DFT results

formula & system & functional & result \\
\hline
bare β-Si3N4(10-10) slab & etch step CH2F2(g) → CH2F (on 1 N) + F (on 1 Si), with the surface's N-Si parted (CH2F2 breaking its C-F bond), 1.32 nm² supercell & r2SCAN+rVV10 & fluorine–carbon separation in the transition state for the bond that breaks 1.80 Å \\
uncovered Cu(110) surface & etch step CHF3(g) → CHF2 (on 2 Cu) + F (on 2 Cu) (CHF3 breaking its C-F bond), surface unit cell of 1.08 nm² & r2SCAN+rVV10 & interatomic F-C distance in the activated complex (bond cleaved by the reaction) 2.03 Å; lower-bound estimate of the imaginary harmonic frequency at the transition state 348 cm^-1 \\